Computed values

We ran PBEsol on HSE06 geometries on Mg on Hf's site next to interstitial Cu in monoclinic HfO2 in P21/c (charge +2, spin 1/2, about C1 symmetry, nucleus: Hf with 7 O at 2.03 to 2.26 Å, 2.12 Å from the atom with the most spin) (remark: hardly checked against measurements for such a metal; the isotropic part lacks core polarization) and found that its isotropic ¹⁷⁷Hf hyperfine coupling a is -14.5 MHz and its axial ¹⁷⁷Hf hyperfine coupling b (A∥ = a + 2b) is -0.39 MHz.